Computed values

SevenNet-l3i5 (machine-learned potential) run on LaV6Sn6 in P6/mmm finished: bulk modulus B = 122 GPa
sX-LDA run on rinneite (K3NaFeCl6), Rb substituting for K, 1 out of 12 (remark: doubtful: the cells may differ in a second way, such as a distortion that only some of them made, so their differences needn't come from the stated change) finished: calculated widest gap in the density of states around EF = 3.803 eV, calculated energy separation between the highest filled and lowest empty states = 3.803 eV